Simulation summary

Compound; Space group; System; Theory; Result
orthorhombic AgZnTe2; Amm2; -; GGA-PBEsol; "density 6.175 g cm⁻³; avg. NN distance rNN 2.631 Å; unit cell dimension a 8.695 Å; lattice parameter b 8.636 Å; c lattice constant 12.27 Å"
monoclinic BaGe3Te4; Pm; -; PET-OMat-S (machine-learned potential); "Hill-averaged shear modulus GH 13.09 GPa; polycrystalline Young's modulus (Hill) 33.90 GPa; polycrystalline Poisson's ratio ν (Hill average) 0.295; isotropic aggregate VP 2.861 km s⁻¹; aggregate shear-wave velocity VS 1.542 km s⁻¹; elastic-constant Debye temperature TD 160.3 K"
tetragonal LaEuNi2O6; P4/mmm; -; GGA-PBEsol; formation energy -2.11 eV per atom
orthorhombic W2CoPt; Pmmm; fixed W2IrPt cell; GGA-PBEsol; total magnetic moment per atom 0.07 μB/atom